ordered Mg$_{0.8}$Zn$_{0.2}$S$_{0.6}$Se$_{0.4}$ [R3m], -0.5% (0001) biaxial strain by LDA+U => elastic strain energy 0.401 meV per atom, average in-plane stress (tensile positive) -0.543 GPa
ordered In$_{0.6}$Al$_{0.4}$P$_{0.8}$Sb$_{0.2}$ [Imm2], uniaxially strained by -0.8% along [100] by r2SCAN meta-GGA => elastic strain energy 0.513 meV per atom, axial stress under uniaxial loading (tensile positive) -0.816 GPa
ordered Sc$_{0.5}$Ga$_{0.5}$N [R$\bar{3}$m], uniaxially strained by -2% along [0001] by WC => elastic strain energy 4.997 meV per atom, axial stress under uniaxial loading (tensile positive) -7.629 GPa
Bi$_{2}$O$_{2}$Se (bismuth oxyselenide) [I4/mmm], -3% (110) biaxial strain by WC => elastic strain energy 20.16 meV per atom, average in-plane stress (tensile positive) -6.179 GPa